{"compound": "Ni2AuIn4(10-11) slab", "space_group": "R-3m, #166", "system": "d_slab = 3.6 Å", "method": "r2SCAN meta-GGA", "remark": "doubtful", "D(E) averaged from about 0.2 eV below to about 0.2 eV above EF [states/eV per atom]": 0.454}
{"compound": "Ir3Rh(111) slab", "space_group": "Pm-3m, #221", "system": "d_slab = 4.4 Å", "method": "DFT-LDA", "remark": "doubtful", "D(E) averaged from about 0.2 eV below to about 0.2 eV above EF [states/eV per atom]": 1.396}
{"compound": "Zr2NbIn", "system": "thin (110)-oriented layer, ~12 Å thick", "method": "r2SCAN meta-GGA", "D(E) averaged from about 0.2 eV below to about 0.2 eV above EF [states/eV per atom]": 1.075}
{"compound": "Hf2ZrN2", "space_group": "R3m, #160", "method": "vdW-DF-cx", "D(E) averaged from about 0.2 eV below to about 0.2 eV above EF [states/eV per atom]": 0.691}
{"compound": "GaSb(100) slab", "space_group": "I-4m2, #119", "system": "d_slab = 10.9 Å", "method": "r2SCAN meta-GGA", "D(E) averaged from about 0.2 eV below to about 0.2 eV above EF [states/eV per atom]": 0.334}
{"compound": "orthorhombic Mo2C(110) slab", "system": "d_slab = 3.7 Å", "method": "r2SCAN meta-GGA", "D(E) averaged from about 0.2 eV below to about 0.2 eV above EF [states/eV per atom]": 0.884}
{"compound": "Ti4Fe", "space_group": "I4/m", "system": "(110) surface, 15.0 Å film", "method": "DFT-LDA", "D(E) averaged from about 0.2 eV below to about 0.2 eV above EF [states/eV per atom]": 1.250}
{"compound": "Ti4AlSiN2", "space_group": "P-6m2", "method": "r²SCAN+D3(BJ)", "D(E) averaged from about 0.2 eV below to about 0.2 eV above EF [states/eV per atom]": 0.430}